First-principles data

- Cs3Ca2Cl7 (space group I4/mmm): PBEsol volumetric mass density 3.061 g/cm³, mean nearest-neighbour distance 2.884 Å, lattice parameter along the a axis 5.345 Å, cell length c 27.62 Å, first-shell ⟨d⟩ at the Cs site 3.702 Å
- InGaTe<sub>3</sub> (space group No. 194): PBE volumetric mass density 5.670 g/cm³, mean nearest-neighbour distance 2.857 Å, lattice parameter along the a axis 4.621 Å, cell length c 17.97 Å, first-shell ⟨d⟩ at the Te site 2.947 Å
- LiInI4 (space group R-3m): PBE+D3(BJ) volumetric mass density 5.408 g/cm³, mean nearest-neighbour distance 2.978 Å, lattice parameter along the a axis 4.245 Å, cell length c 74.31 Å, mean distance between the lithium site and the 6 closest atoms 2.909 Å
- ordered Al<sub>0.875</sub>Ga<sub>0.125</sub>N (space group No. 156): PBEsol volumetric mass density 3.638 g/cm³, mean nearest-neighbour distance 1.897 Å, lattice parameter along the a axis 3.122 Å, cell length c 20.05 Å, mean distance between the aluminum site and the 4 closest atoms 1.897 Å
- Sr4AlSbO8 (space group C2/m): PBE volumetric mass density 5.297 g/cm³, mean nearest-neighbour distance 2.120 Å, lattice parameter along the a axis 13.18 Å, b 3.957 Å, cell length c 7.903 Å, cell angle beta (conventional cell) 107.4 °
- InB<sub>3</sub>N<sub>2</sub>P<sub>2</sub> (space group No. 156): PBE+D3(BJ) volumetric mass density 3.896 g/cm³, mean nearest-neighbour distance 1.872 Å, lattice parameter along the a axis 2.621 Å, cell length c 17.00 Å, first-shell ⟨d⟩ at the In site 2.345 Å
- face-centered cubic aluminum, started as I4/mmm: PBE volumetric mass density 2.726 g/cm³, mean nearest-neighbour distance 2.854 Å, lattice parameter along the a axis 4.036 Å, shortest interatomic distance involving Al 2.854 Å [experiment: density 2.7 g/cm³ (cubic, 293 K), a = 4.05 Å (fcc, 298 K, X-ray diffraction)]
- hcp rhenium: PBE volumetric mass density 20.71 g/cm³, mean nearest-neighbour distance 2.754 Å, lattice parameter along the a axis 2.774 Å, cell length c 4.481 Å, mean distance between the rhenium site and the 12 closest atoms 2.764 Å [experiment: density 21 g/cm³ (hcp, 293 K), a = 2.76, c = 4.45 Å (hcp (A3), 298 K)]
- ordered GaTe<sub>0.5</sub>Se<sub>0.25</sub>S<sub>0.25</sub> (space group No. 8): PBEsol volumetric mass density 5.601 g/cm³, mean nearest-neighbour distance 2.542 Å, lattice parameter along the a axis 10.96 Å, b 6.306 Å, cell length c 7.710 Å, cell angle beta (conventional cell) 134.1 °
- stannic oxide (SnO<sub>2</sub>) (space group No. 56): PBEsol volumetric mass density 4.617 g/cm³, mean nearest-neighbour distance 1.955 Å, lattice parameter along the a axis 5.804 Å, b 9.991 Å, cell length c 7.478 Å, mean distance between the tin site and the 4 closest atoms 1.989 Å [experiment: SnO2 (cassiterite, P42/mnm): density 7 g/cm³ (synthetic)]
- Ge<sub>2</sub>Sc<sub>2</sub>STe<sub>4</sub> (space group No. 8): r²SCAN volumetric mass density 5.064 g/cm³, mean nearest-neighbour distance 2.679 Å, lattice parameter along the a axis 13.11 Å, b 5.839 Å, cell length c 9.343 Å, cell angle beta (conventional cell) 134.5 °
- In4Ga2N3As3 (space group Cm): PBEsol volumetric mass density 6.178 g/cm³, mean nearest-neighbour distance 2.238 Å, lattice parameter along the a axis 17.07 Å, b 3.862 Å, cell length c 7.220 Å, cell angle beta (conventional cell) 102.2 °